DFT results

LDA gives C32H30O8S2 in P-1 (at a pressure of 1.5 GPa) (remark: doubtful) an electron band mass of 3.59 m0.

HSE06 predicts that Ca5MgTe5S in Cm (+1.5% isotropic strain within the (100) plane) (remark: doubtful) has an electron band mass of 0.37 m0.

HSE06 gives Au3NbS3Se in R3m (on the lattice of Ag3NbS3Se) an electron band mass of 0.29 m0.

HLE16 gives C2N2Te in Cmce (at a pressure of 4.5 GPa) an electron band mass of 1.34 m0.

LDA predicts that C7H8S in P2_1 has an electron band mass of 1.59 m0.

HSE06+D3(BJ) predicts that C2N2S in Pbca (+2% isotropic strain within the (100) plane) has an electron band mass of 1.61 m0.

HSE06 predicts that Cu2CdSiTe4 in Ama2 (+6.75% shear strain between [100] and [010]) (remark: doubtful) has an electron band mass of 0.29 m0.

r2SCAN gives TlC4O2F2 in P-1 (+1.5% axial strain along [010] at fixed cross-section) an electron band mass of 1.14 m0.

r²SCAN+D3(BJ)+SOC gives CCl3F in Pnma (remark: doubtful) an electron band mass of 3.90 m0.

MVS predicts that PdGeO3 in C2/m has an electron band mass of 1.36 m0.

optB88-vdW gives K2LaYO4 in P2/m (remark: doubtful) an electron band mass of 0.74 m0.

r²SCAN+rVV10 gives LaHfNO2 in Pmma (at a pressure of 7.5 GPa) an electron band mass of 0.52 m0.

PBEsol predicts that Cu3AgNb4O12 in P1 (at 7.5 GPa) has an electron band mass of 0.93 m0.

SCAN gives KHTeO3 in P-1 an electron band mass of 1.08 m0.

r²SCAN+rVV10 predicts that cubic RbCdF3 in Pm-3m has an electron band mass of 0.44 m0.

vdW-DF gives KH2PO3S in Cm (+3% biaxial strain in the (001) plane, other dimensions held) an electron band mass of 0.46 m0.

PBEsol predicts that NaBSe2 in I-42d (remark: doubtful) has an electron band mass of 0.64 m0.

HSE12s gives MgScInSiO6 in R3 (cell parameters taken from MgAlInSiO6) an electron band mass of 0.46 m0.

r²SCAN+D4 gives C10H15N3S8 in P1 an electron band mass of 3.10 m0.

LDA gives C14H8Se2 in P2_1/c (+2% isotropic strain within the (100) plane) an electron band mass of 2.26 m0.

r²SCAN+rVV10 gives Pb4MgSe3Te2 in R-3m an electron band mass of 0.22 m0.

r2SCAN predicts that ZnB2SiO6 in R-3 has an electron band mass of 0.66 m0.

r2SCAN gives dolomite CaMgC2O6 in R-3 (remark: doubtful: two programs disagree under PBEsol) an electron band mass of 1.66 m0.

r²SCAN+D3(BJ) gives tantalum oxytriiodide (TaOI3) in C2/m (remark: doubtful) an electron band mass of 4.15 m0.